Simulation summary

When the (100) surface of Ti3TaW4 (Cmm2) (6.3 Å film) is calculated with DFT (PBEsol), the work function Φ is 3.94 eV.
We ran WC on the (11-20) face of SnTa4C2P (#187) (4.9 Å slab) and found that its work function Φ is 3.75 eV.
When the (100) face of CoNb8 (#139) (9.6 Å slab) is calculated with HISS (remark: doubtful), the work function Φ is 3.72 eV.
We ran HSEsol on the (10-10) face of La2GdO3 (#164) (9.2 Å slab) and found that its work function Φ is 3.12 eV.
We ran DFT (PBEsol) on the (111) face of Mg2Ca6O (#225) (5.8 Å slab) and found that its work function Φ is 3.32 eV.
We ran r2SCAN meta-GGA on a (100)-oriented film of CuWTi (ca. 8 Å thick, in the ordered crystal's own setting) and found that its work function Φ is 3.88 eV.
We ran HSE06 hybrid DFT on the (100) face of IrFe7 (#139) (4.0 Å slab) (remark: doubtful) and found that its work function Φ is 4.75 eV.
When the (100) surface of Ca2Pd3 (P4/mbm) (10.5 Å film) is calculated with r2SCAN+SOC, the work function Φ is 3.05 eV.
We ran TM on an ultrathin sheet of TaHfS3Se (#6) (2 ML) (remark: doubtful) and found that its work function Φ is 5.15 eV.
When Ge substituting for Bi (next to 2 S and 4 Te) in a sheet of Bi2Sb4S4Te5 (1-in-4 replacement) is calculated with DFT-LDA, the work function Φ is 5.15 eV.
When an ultrathin sheet of SnAsTe3 (#160) (2 ML) is calculated with vdW-DF2, the work function Φ is 5.19 eV.
When the (110) surface of ScPt2Si (Cmcm) (10.3 Å film) is calculated with r2SCAN meta-GGA, the work function Φ is 4.99 eV.
When the (110) surface of HfNbN2 (Pbcm) (8.0 Å film) is calculated with r2SCAN+SOC, the work function Φ is 3.61 eV.
When a (100)-oriented film of YLaMg (slab thickness of about 8 Å) is calculated with MS1, the work function Φ is 2.93 eV.
We ran r2SCAN meta-GGA on the (110) face of In3PtSc4 (#123) (9.1 Å slab) and found that its work function Φ is 3.75 eV.
When the (10-10) face of MgZn2-type Os2Ce (13.8 Å slab) is calculated with r2SCAN meta-GGA, the work function Φ is 3.01 eV.
When the (110) surface of YZn2Ge2 (Cmcm) (7.8 Å film) is calculated with rev-vdW-DF2, the work function Φ is 4.25 eV.
We ran r2SCAN meta-GGA on the (11-20) surface of IrCo3 (P-6m2) (3.9 Å film) and found that its work function Φ is 4.56 eV.
We ran HSE06 hybrid DFT on a (100)-oriented film of InPtRhSc (slab thickness of about 11 Å) and found that its work function Φ is 3.93 eV.
We ran DFT (PBEsol) on the (110) face of Ru5TaTi4 (#123) (8.7 Å slab) and found that its work function Φ is 4.64 eV.
When a (0001)-oriented film of Ag2Pt3 (slab thickness of about 12 Å) is calculated with PBEsol+SOC, the work function Φ is 5.92 eV.
We ran HSEsol on the (100) face of HfB (#63) (10.5 Å slab) and found that its work function Φ is 3.79 eV.
When the (10-10) face of AlLa6Sb2 (#189) (14.7 Å slab) is calculated with HSE12, the work function Φ is 2.65 eV.
When a (110) film of PdAu8 (about 12 Å thick ({100} on the underlying cubic axes)) is calculated with DFT (PBEsol), the work function Φ is 5.26 eV.